Relaxed structures from a DFT study of these cases:
- Si on Zn's site with added H near the interface of amorphous Al2O3 on ZnO(11-20)
- Si on Zn's site near the interface of amorphous Al2O3 on ZnO(11-20)

They can include metastable forms and reference structures, such as a clean host or a free molecule. Learned potentials proposed many of the starting structures, and made any amorphous part.

A periodic cell (Al50O139SiZn63, charge +2), relaxed in r2SCAN:
253
Lattice="11.2082 0 0 0 10.4233 0 0 0 24.4161" pbc="T T T"
Zn 7.52 2.71 0.247
O 3.937 7.169 0.518
O 9.673 1.744 0.589
Zn 3.822 5.167 0.618
O 7.556 10.059 0.607
Zn 9.55 10.211 0.599
O 7.545 4.608 0.72
Zn 1.853 2.623 0.792
O 1.86 4.625 0.757
O 9.462 7.287 0.847
Zn 1.983 7.916 0.772
Zn 7.626 7.941 0.822
O 1.998 9.815 0.829
Zn 3.743 0.08 0.938
O 3.774 2.088 0.855
Zn 9.302 5.253 0.939
O 6.709 2.086 2.215
Zn 4.816 7.811 2.25
Zn 6.724 0.134 2.311
Zn 10.332 2.527 2.257
O 4.718 4.656 2.298
Zn 6.627 5.212 2.259
O 1.028 1.973 2.397
Zn 4.87 2.688 2.4
O 10.401 4.524 2.381
O 1.117 7.183 2.441
O 6.672 7.21 2.364
Zn 10.472 7.82 2.431
O 4.87 9.801 2.357
O 10.376 9.778 2.364
Zn 1.025 10.408 2.358
Zn 1.03 5.229 2.465
O 9.465 1.968 3.945
Zn 7.605 2.631 3.858
O 7.577 4.602 3.934
O 3.905 7.217 3.922
O 7.602 9.797 3.927
O 3.897 1.971 3.971
Zn 2.017 2.576 3.977
O 2.017 4.556 4.017
Zn 3.863 5.238 3.955
Zn 9.452 5.173 3.992
O 9.48 7.156 4.011
Zn 2.038 7.846 4.019
Zn 7.617 7.811 3.962
O 2.026 9.816 4.009
Zn 3.903 10.409 3.961
Zn 9.47 10.415 3.97
O 6.705 1.971 5.542
Zn 10.414 2.571 5.546
Zn 6.689 5.202 5.549
Zn 4.842 7.799 5.54
O 1.082 1.958 5.616
Zn 4.844 2.61 5.557
O 10.42 4.549 5.606
O 4.811 4.587 5.578
Zn 1.071 5.187 5.611
O 1.093 7.166 5.634
O 6.701 7.18 5.611
Zn 10.427 7.787 5.596
O 4.845 9.779 5.603
O 10.405 9.769 5.614
Zn 1.057 10.405 5.591
Zn 6.717 10.418 5.555
Zn 3.845 0.003 7.113
Zn 7.661 2.569 7.14
O 9.52 1.922 7.21
O 3.897 1.96 7.197
Zn 2.026 2.605 7.193
O 7.635 4.546 7.167
O 2.031 4.575 7.24
Zn 3.896 5.188 7.194
Zn 9.51 5.161 7.229
O 9.514 7.146 7.24
O 3.918 7.181 7.204
Zn 2.033 7.77 7.226
Zn 7.652 7.775 7.205
O 2.023 9.749 7.215
O 7.627 9.757 7.205
Zn 9.518 10.368 7.257
Zn 4.902 2.55 8.746
O 6.732 1.903 8.798
Zn 10.472 2.536 8.802
O 4.833 4.5 8.827
O 10.467 4.513 8.846
Zn 6.703 5.173 8.756
Zn 4.852 7.742 8.799
Zn 10.464 7.758 8.825
Zn 1.123 10.392 8.808
Zn 6.78 10.365 8.836
O 1.158 1.927 8.86
Zn 1.113 5.157 8.869
O 1.143 7.16 8.909
O 6.707 7.165 8.868
O 10.5 9.74 8.905
O 4.71 9.854 8.912
O 7.659 4.501 10.317
Si 3.986 10.34 10.335
O 3.993 1.589 10.4
O 9.571 1.837 10.43
Zn 2.102 2.529 10.445
Zn 7.721 2.527 10.37
Zn 3.93 5.122 10.446
O 3.965 7.094 10.423
O 9.548 7.082 10.428
O 7.678 9.693 10.413
O 2.409 9.81 10.364
O 2.068 4.492 10.477
Zn 9.533 5.089 10.485
Zn 2.125 7.737 10.464
Zn 7.686 7.727 10.477
Zn 9.554 10.268 10.575
O 4.899 9.71 11.519
O 6.791 1.818 12.039
Zn 10.607 2.398 11.981
Zn 6.807 5.084 11.996
O 1.297 1.794 12.093
O 4.914 4.432 12.065
O 10.535 4.369 12.069
Zn 10.459 7.61 12.081
Zn 4.866 7.776 12.056
Zn 6.726 10.222 12.136
Zn 4.918 2.407 12.195
Zn 1.148 5.126 12.193
O 6.706 7.077 12.241
O 1.245 7.195 12.204
O 10.566 9.598 12.204
Zn 1.206 10.264 12.278
O 8.031 4.124 13.103
O 9.217 6.518 13.196
O 8.068 9.273 13.187
O 2.727 9.405 13.197
O 2.483 4.223 13.322
O 9.336 1.529 13.405
O 3.653 1.639 13.43
Al 7.784 2.445 13.417
O 3.786 6.778 13.381
Al 2.13 2.507 13.64
Al 4.038 5.019 13.567
Al 7.846 7.564 13.574
Al 2.319 7.742 13.57
Al 9.669 4.835 13.65
Al 9.605 9.951 13.918
Al 3.793 0.039 14.162
O 0.568 2.921 14.327
O 0.225 5.568 14.342
O 5.482 10.067 14.32
O 11.185 0.284 14.583
O 6.789 2.004 14.788
Al 10.408 1.974 14.838
O 4.915 4.208 14.84
O 9.958 8.357 14.843
O 9.52 3.709 15.081
O 1.396 8.13 15.079
Al 11.161 7.084 15.168
Al 6.785 0.263 15.331
Al 1.266 4.362 15.343
O 7.504 7.353 15.318
O 8.568 10.418 15.489
O 2.637 0.265 15.605
O 2.73 5.54 15.698
Al 1.026 9.844 15.71
O 2.492 2.969 15.802
Al 6.182 3.233 15.933
O 6.873 4.877 16.239
Al 3.779 4.147 16.257
O 4.949 7.736 16.301
Al 8.965 7.786 16.278
Al 6.288 6.544 16.42
O 10.168 1.817 16.592
O 10.303 6.658 16.638
Al 9.954 3.57 16.804
Al 3.203 1.539 16.892
O 4.675 2.668 16.893
O 0.343 4.374 16.889
O 6.314 0.077 17.011
Al 3.436 6.743 16.982
Al 9.461 0.19 17.084
O 11.151 9.757 17.19
O 7.294 2.757 17.326
O 4.56 5.38 17.447
Al 5.029 9.125 17.642
O 1.73 6.833 17.726
O 8.743 8.827 17.661
O 3.918 0.065 17.843
Al 7.429 4.594 17.909
Al 0.177 5.923 18.006
O 7.218 6.632 17.968
Al 7.018 1.266 18.203
O 9.193 4.455 18.155
O 2.129 1.594 18.391
O 3.895 7.883 18.417
O 8.671 0.752 18.6
O 2.792 4.147 18.838
Al 7.61 8.126 18.867
Al 11.116 9.041 18.861
Al 4.506 4.528 19.044
Al 1.321 3.059 19.095
O 10.684 7.32 19.125
O 6.161 9.144 19.125
Al 2.829 0.158 19.213
O 6.263 4.193 19.216
Al 2.371 7.664 19.16
O 10.86 2.4 19.346
O 1.643 9.256 19.301
O 0.403 4.76 19.417
Al 9.969 3.962 19.756
O 6.28 1.495 19.889
Al 9.681 1.274 20.085
O 10.388 9.963 20.179
O 8.642 2.789 20.303
Al 6.968 3.15 20.511
O 2.177 6.649 20.492
O 8.155 7.751 20.489
Al 5.735 10.282 20.451
Al 2.311 4.813 20.676
Al 9.796 6.977 20.657
O 3.925 10.322 20.652
O 4.18 4.749 20.781
O 1.782 3.032 20.857
O 9.479 5.244 20.909
O 6.869 4.393 21.798
O 11.036 7.661 21.768
O 6.644 9.667 21.836
O 1.383 0.17 22.019
O 10.139 1.181 21.965
Al 10.878 9.928 21.958
Al 5.277 5.091 22.109
O 5.454 6.853 22.14
Al 7.1 7.795 22.115
Al 1.647 1.976 22.207
Al 1.601 7.102 22.153
Al 3.139 10.121 22.344
O 1.814 5.273 22.364
Al 8.646 4.949 22.507
O 2.932 8.281 22.535
O 3.298 1.583 22.729
O 8.482 6.803 22.774
O 8.774 3.304 23.107
Al 10.111 2.27 23.369
Al 4.576 7.928 23.409
O 0.669 2.779 23.495
O 4.619 4.178 23.505
O 10.164 9.232 23.451
O 6.123 1.58 23.641
O 10.29 5.325 23.6
Al 10.221 7.372 23.562
O 4.515 9.816 23.581
Al 6.361 10.17 23.613
Al 4.551 2.402 23.679
Al 0.833 5.076 23.775
O 6.391 8.255 23.807
O 0.869 6.989 23.919

A periodic cell (Al50O139SiZn63, charge +2), relaxed in r2SCAN:
253
Lattice="11.2082 0 0 0 10.4233 0 0 0 24.4161" pbc="T T T"
Zn 7.532 2.711 0.252
O 3.945 7.171 0.516
O 9.683 1.747 0.585
Zn 3.829 5.17 0.619
O 7.566 10.062 0.612
Zn 9.561 10.213 0.595
O 7.554 4.61 0.716
Zn 1.865 2.625 0.793
O 1.869 4.623 0.754
O 9.471 7.284 0.838
Zn 1.99 7.916 0.77
Zn 7.638 7.942 0.827
O 2.004 9.816 0.819
Zn 3.748 0.082 0.945
O 3.785 2.091 0.856
Zn 9.312 5.252 0.931
O 6.719 2.088 2.209
Zn 6.733 0.136 2.318
Zn 10.341 2.528 2.256
O 4.727 4.659 2.296
Zn 6.638 5.213 2.258
Zn 4.825 7.811 2.252
O 1.037 1.971 2.392
Zn 4.881 2.691 2.404
O 10.409 4.525 2.374
O 1.125 7.184 2.437
O 6.681 7.211 2.364
Zn 10.48 7.819 2.426
O 4.879 9.802 2.356
O 10.383 9.778 2.359
Zn 1.033 10.405 2.354
Zn 1.039 5.231 2.463
O 9.473 1.967 3.94
Zn 7.615 2.631 3.857
O 7.585 4.602 3.931
O 3.912 7.217 3.919
O 7.611 9.797 3.928
O 3.905 1.971 3.967
Zn 2.024 2.575 3.976
O 2.024 4.555 4.013
Zn 3.87 5.238 3.956
Zn 9.461 5.173 3.989
O 9.489 7.155 4.004
Zn 2.045 7.845 4.019
Zn 7.625 7.811 3.964
O 2.033 9.815 4.002
Zn 3.911 10.409 3.964
Zn 9.479 10.414 3.97
O 6.711 1.97 5.534
Zn 10.422 2.57 5.544
Zn 6.696 5.201 5.548
Zn 4.848 7.797 5.541
O 1.09 1.958 5.613
Zn 4.85 2.608 5.558
O 10.427 4.547 5.601
O 4.817 4.586 5.578
Zn 1.079 5.184 5.612
O 1.101 7.163 5.629
O 6.707 7.179 5.607
Zn 10.436 7.786 5.591
O 4.853 9.777 5.601
O 10.413 9.768 5.611
Zn 1.066 10.404 5.588
Zn 6.725 10.416 5.559
Zn 7.668 2.568 7.132
Zn 3.85 10.42 7.115
O 9.527 1.921 7.204
O 3.901 1.955 7.192
Zn 2.03 2.6 7.197
O 7.641 4.545 7.164
O 2.035 4.57 7.242
Zn 3.899 5.186 7.194
Zn 9.517 5.16 7.226
O 9.521 7.145 7.229
O 3.921 7.178 7.201
Zn 2.035 7.767 7.227
Zn 7.659 7.774 7.203
O 2.026 9.747 7.208
O 7.638 9.756 7.204
Zn 9.529 10.366 7.259
Zn 4.904 2.546 8.742
O 6.736 1.902 8.783
Zn 10.479 2.532 8.797
O 4.834 4.497 8.829
O 10.47 4.509 8.843
Zn 6.703 5.173 8.751
Zn 4.853 7.741 8.8
Zn 10.472 7.758 8.815
Zn 1.131 10.384 8.816
Zn 6.789 10.363 8.836
O 1.161 1.923 8.86
Zn 1.12 5.15 8.876
O 1.148 7.151 8.906
O 6.708 7.164 8.857
O 10.501 9.74 8.912
O 4.737 9.855 8.904
Zn 7.726 2.529 10.349
O 7.651 4.502 10.318
O 2.424 9.797 10.308
Si 3.983 10.334 10.318
O 3.993 1.586 10.389
O 9.576 1.839 10.424
Zn 3.923 5.123 10.442
O 3.963 7.091 10.42
O 9.54 7.081 10.403
O 7.674 9.693 10.425
Zn 2.095 2.493 10.464
O 2.07 4.466 10.484
Zn 9.525 5.092 10.473
Zn 7.679 7.725 10.473
Zn 2.127 7.77 10.458
Zn 9.549 10.27 10.584
O 4.877 9.708 11.519
O 6.781 1.83 12.005
Zn 10.603 2.42 11.977
Zn 6.794 5.098 11.992
O 1.29 1.805 12.128
O 4.892 4.444 12.082
O 10.526 4.386 12.065
Zn 10.457 7.595 12.053
Zn 4.859 7.776 12.058
Zn 6.699 10.227 12.13
Zn 4.909 2.414 12.17
Zn 1.144 5.128 12.167
O 6.707 7.089 12.221
O 1.232 7.19 12.178
O 10.487 9.571 12.245
Zn 1.068 10.316 12.488
O 8.013 4.145 13.114
O 9.219 6.538 13.174
O 2.671 9.418 13.199
O 7.986 9.303 13.261
O 9.325 1.561 13.382
O 3.653 1.661 13.421
Al 7.767 2.456 13.383
O 2.451 4.266 13.379
O 3.755 6.802 13.38
Al 9.659 4.853 13.647
Al 4.027 5.051 13.58
Al 7.838 7.564 13.586
Al 2.268 7.745 13.563
Al 2.138 2.527 13.699
Al 9.549 9.914 13.977
Al 3.781 0.045 14.126
O 0.545 2.936 14.329
O 5.46 10.068 14.29
O 0.19 5.61 14.351
O 11.182 0.268 14.543
O 6.74 2.001 14.73
Al 10.381 1.977 14.818
O 4.929 4.264 14.861
O 9.807 8.346 14.947
O 9.513 3.73 15.086
O 1.309 8.136 15.054
Al 11.044 7.114 15.193
Al 6.793 0.248 15.276
Al 1.284 4.418 15.282
O 7.434 7.235 15.264
O 8.586 0.111 15.496
O 2.637 0.278 15.581
O 2.509 2.976 15.737
O 2.746 5.564 15.716
Al 1.036 9.851 15.698
Al 6.132 3.201 15.891
Al 3.767 4.169 16.27
O 4.912 7.723 16.297
O 6.873 4.805 16.373
Al 6.252 6.492 16.447
Al 8.784 7.634 16.463
O 10.238 1.844 16.59
O 10.258 6.606 16.684
Al 10.069 3.6 16.765
Al 3.199 1.537 16.871
O 4.649 2.687 16.892
O 0.423 4.411 16.87
Al 3.449 6.768 16.994
O 6.325 10.383 16.95
Al 9.516 0.221 17.079
O 0.027 9.824 17.184
O 7.219 2.545 17.268
O 4.603 5.415 17.456
Al 5.045 9.111 17.621
O 1.759 6.875 17.73
O 7.376 7.002 17.749
O 8.945 8.922 17.709
O 3.932 0.066 17.827
Al 7.477 4.184 17.886
Al 0.222 5.946 18.004
O 9.202 4.335 18.131
Al 6.984 1.096 18.224
O 2.148 1.61 18.377
O 3.94 7.895 18.466
O 8.681 0.767 18.61
O 2.826 4.161 18.819
Al 11.092 9.048 18.821
Al 7.702 8.323 18.878
Al 4.545 4.524 19.032
Al 1.348 3.068 19.098
O 10.72 7.316 19.133
O 6.21 9.278 19.129
Al 2.831 0.16 19.195
O 6.305 4.149 19.205
Al 2.393 7.691 19.178
O 1.639 9.269 19.303
O 10.897 2.386 19.391
O 0.412 4.751 19.387
Al 9.994 3.948 19.755
O 6.281 1.497 19.917
Al 9.694 1.268 20.096
O 10.393 9.957 20.18
O 8.652 2.79 20.303
Al 6.98 3.126 20.548
O 2.194 6.647 20.491
O 8.172 7.787 20.479
Al 5.714 10.313 20.502
Al 9.807 6.982 20.649
Al 2.361 4.822 20.682
O 3.912 10.332 20.657
O 4.224 4.754 20.767
O 1.83 3.049 20.852
O 9.491 5.245 20.889
O 6.883 4.398 21.798
O 11.047 7.655 21.77
O 6.65 9.674 21.852
O 1.384 0.184 22.027
O 10.133 1.173 21.97
Al 10.885 9.927 21.955
Al 5.297 5.099 22.115
O 5.465 6.861 22.137
Al 7.111 7.804 22.116
Al 1.661 1.99 22.202
Al 1.611 7.1 22.154
O 1.846 5.274 22.366
Al 3.133 10.126 22.354
Al 8.666 4.952 22.496
O 2.937 8.285 22.534
O 3.306 1.588 22.734
O 8.494 6.804 22.755
O 8.781 3.306 23.099
Al 10.117 2.272 23.365
Al 4.585 7.933 23.41
O 10.174 9.23 23.449
O 0.674 2.8 23.48
O 4.629 4.183 23.502
O 6.133 1.584 23.635
O 10.301 5.325 23.586
Al 10.235 7.37 23.556
O 4.521 9.819 23.582
Al 6.369 10.171 23.626
Al 4.561 2.406 23.683
Al 0.845 5.063 23.766
O 6.401 8.255 23.812
O 0.881 6.982 23.917

A periodic cell (Al50O139SiZn63, charge +2), relaxed in r2SCAN:
253
Lattice="11.2082 0 0 0 10.4233 0 0 0 24.4161" pbc="T T T"
Zn 7.52 2.7 0.241
O 3.932 7.16 0.51
O 9.65 1.735 0.587
Zn 3.813 5.16 0.612
O 7.55 10.051 0.606
Zn 9.539 10.203 0.592
O 7.54 4.602 0.708
Zn 1.848 2.616 0.782
O 1.854 4.621 0.754
O 9.454 7.28 0.843
Zn 1.983 7.917 0.758
Zn 7.623 7.934 0.82
O 1.994 9.816 0.804
Zn 3.74 0.075 0.937
O 3.768 2.081 0.852
Zn 9.294 5.247 0.932
O 6.704 2.081 2.203
Zn 10.324 2.522 2.244
Zn 6.621 5.206 2.246
Zn 4.812 7.808 2.229
Zn 6.718 0.13 2.305
O 4.715 4.649 2.285
Zn 1.016 10.405 2.332
O 1.017 1.966 2.384
Zn 4.868 2.684 2.391
O 10.393 4.517 2.373
O 1.107 7.176 2.417
O 6.664 7.202 2.358
Zn 10.466 7.815 2.422
O 4.866 9.795 2.353
O 10.37 9.771 2.353
Zn 1.019 5.226 2.455
Zn 7.6 2.63 3.843
O 9.455 1.961 3.929
O 7.566 4.6 3.925
Zn 3.855 5.234 3.932
O 3.893 7.211 3.891
O 7.596 9.788 3.918
O 3.89 1.964 3.956
Zn 2.014 2.571 3.954
O 2.012 4.549 3.998
Zn 9.439 5.169 3.978
O 9.466 7.149 3.995
Zn 2.029 7.841 3.988
Zn 7.606 7.804 3.954
O 2.02 9.807 3.977
Zn 3.894 10.406 3.953
Zn 9.462 10.409 3.954
O 6.7 1.966 5.52
Zn 4.84 2.596 5.54
Zn 10.411 2.566 5.523
O 4.803 4.571 5.546
Zn 6.674 5.198 5.539
Zn 4.829 7.812 5.492
Zn 6.705 10.415 5.538
O 1.076 1.949 5.586
O 10.408 4.542 5.589
Zn 1.056 5.177 5.581
O 1.074 7.153 5.586
O 6.679 7.178 5.604
Zn 10.414 7.781 5.576
O 4.834 9.784 5.596
O 10.4 9.762 5.598
Zn 1.051 10.402 5.551
Zn 3.871 0.01 7.14
Zn 7.657 2.561 7.115
O 7.626 4.538 7.15
Zn 3.858 5.153 7.142
O 3.872 7.152 7.125
O 9.513 1.922 7.18
O 3.909 1.972 7.199
Zn 2.022 2.566 7.17
O 2.003 4.537 7.211
Zn 9.495 5.153 7.206
O 9.486 7.135 7.207
Zn 2.007 7.777 7.171
Zn 7.644 7.791 7.182
O 2.044 9.75 7.161
O 7.605 9.764 7.195
Zn 9.489 10.373 7.224
Zn 4.917 2.629 8.726
Zn 4.901 7.526 8.656
Zn 1.083 10.307 8.725
O 1.119 1.88 8.804
O 6.729 1.925 8.773
Zn 10.459 2.521 8.779
O 10.434 4.498 8.836
O 4.83 4.679 8.797
Zn 1.062 5.137 8.794
Zn 6.738 5.152 8.761
O 1.076 7.194 8.799
Zn 10.413 7.755 8.799
Zn 6.735 10.383 8.825
O 6.742 7.152 8.873
O 10.459 9.734 8.87
O 4.749 9.802 8.882
Zn 2.262 1.861 10.346
O 7.658 4.516 10.347
Si 3.961 9.517 10.305
O 2.443 10.139 10.342
O 9.529 1.837 10.389
Zn 7.684 2.544 10.363
O 9.538 7.083 10.427
O 3.846 7.845 10.358
O 7.681 9.698 10.379
O 4.022 2.496 10.469
Zn 3.864 4.54 10.517
O 2.039 5.135 10.509
Zn 9.535 5.091 10.489
Zn 2.027 7.137 10.475
Zn 7.679 7.741 10.491
Zn 9.549 10.277 10.542
O 4.941 9.775 11.571
Zn 10.553 2.392 11.924
O 1.219 1.761 12.01
Zn 6.815 5.119 12.031
O 6.816 1.848 12.057
O 10.516 4.349 12.082
Zn 10.431 7.644 12.074
Zn 6.784 10.282 12.074
Zn 4.937 2.45 12.223
O 4.958 4.559 12.169
O 10.533 9.625 12.186
Zn 1.085 5.163 12.299
O 6.727 7.128 12.272
O 1.184 7.266 12.286
Zn 1.185 10.209 12.271
Zn 4.956 7.925 12.358
O 8.023 4.142 13.144
O 2.513 4.218 13.237
O 9.226 6.514 13.191
O 8.056 9.312 13.194
O 2.726 9.444 13.209
O 9.355 1.539 13.415
O 3.616 1.671 13.43
Al 2.087 2.522 13.408
Al 7.8 2.456 13.443
O 3.764 6.831 13.392
Al 4.015 5.06 13.645
Al 7.893 7.596 13.593
Al 2.299 7.793 13.594
Al 9.659 4.831 13.659
Al 9.605 9.978 13.915
Al 3.76 0.096 14.201
O 0.666 2.887 14.352
O 0.246 5.542 14.352
O 5.433 10.052 14.363
O 11.192 0.278 14.581
O 6.797 1.986 14.797
Al 10.459 1.979 14.834
O 9.96 8.353 14.801
O 4.905 4.178 14.872
O 9.56 3.687 15.069
O 1.395 8.145 15.109
Al 11.17 7.077 15.155
Al 6.774 0.243 15.333
O 7.527 7.373 15.328
Al 1.288 4.316 15.408
O 8.564 10.393 15.501
O 2.628 0.288 15.65
O 2.777 5.534 15.632
Al 1.028 9.863 15.733
Al 6.186 3.223 15.94
O 2.451 3.021 16.06
O 6.87 4.879 16.244
Al 3.798 4.129 16.306
O 4.966 7.714 16.299
Al 8.992 7.83 16.27
Al 6.323 6.555 16.42
O 10.175 1.81 16.585
O 10.307 6.684 16.628
Al 9.928 3.558 16.813
O 4.712 2.639 16.915
O 0.296 4.394 16.892
O 6.318 0.067 17.019
Al 3.193 1.557 16.958
Al 3.447 6.733 16.969
Al 9.456 0.199 17.092
O 11.138 9.757 17.194
O 7.32 2.762 17.324
O 4.531 5.361 17.483
Al 5.027 9.124 17.647
O 1.736 6.789 17.709
O 8.745 8.825 17.679
O 3.925 0.064 17.874
Al 7.418 4.602 17.922
Al 0.163 5.914 18.004
O 7.206 6.62 17.988
Al 7.009 1.273 18.202
O 9.181 4.461 18.162
O 3.88 7.883 18.396
O 2.128 1.568 18.468
O 8.663 0.757 18.603
O 2.786 4.133 18.899
Al 7.607 8.117 18.875
Al 11.107 9.034 18.862
Al 1.315 3.046 19.128
Al 4.499 4.517 19.077
O 10.684 7.31 19.121
Al 2.361 7.634 19.143
O 6.155 9.128 19.132
Al 2.828 0.123 19.242
O 6.257 4.179 19.225
O 10.848 2.394 19.342
O 1.635 9.225 19.298
O 0.39 4.753 19.418
Al 9.964 3.959 19.758
O 6.277 1.488 19.893
Al 9.675 1.269 20.089
O 10.38 9.957 20.177
O 8.638 2.785 20.31
Al 6.965 3.141 20.521
O 2.18 6.636 20.491
O 8.158 7.746 20.494
Al 5.734 10.271 20.454
Al 2.316 4.8 20.697
Al 9.797 6.969 20.654
O 3.929 10.296 20.672
O 4.185 4.738 20.812
O 1.747 3.036 20.894
O 9.474 5.241 20.912
O 6.874 4.387 21.805
O 11.035 7.662 21.762
O 6.649 9.66 21.837
O 1.381 0.15 22.017
O 10.137 1.17 21.965
Al 10.873 9.914 21.954
Al 5.286 5.085 22.127
O 5.458 6.846 22.14
Al 1.601 7.1 22.147
Al 7.102 7.79 22.116
Al 1.635 1.955 22.221
O 1.82 5.277 22.378
Al 3.136 10.109 22.354
Al 8.645 4.942 22.509
O 2.931 8.271 22.539
O 3.292 1.57 22.732
O 8.481 6.797 22.777
O 8.777 3.297 23.105
Al 10.106 2.257 23.37
Al 4.577 7.92 23.405
O 10.153 9.225 23.447
O 0.662 2.747 23.512
O 4.625 4.168 23.516
O 6.12 1.572 23.635
O 10.289 5.32 23.599
Al 10.212 7.368 23.559
O 4.515 9.806 23.584
Al 6.359 10.162 23.611
Al 4.548 2.392 23.678
Al 0.83 5.092 23.781
O 6.389 8.248 23.807
O 0.859 6.993 23.915
